{"formula": "NaCe4S5", "sg": "I4/m", "xc": "DFT (r2SCAN)", "states at the Fermi level [per eV per atom]": 0.56}
{"formula": "BaZr2Se4", "sg": "Cmcm", "xc": "r²SCAN+rVV10", "volume [Å³ per atom]": 25.4}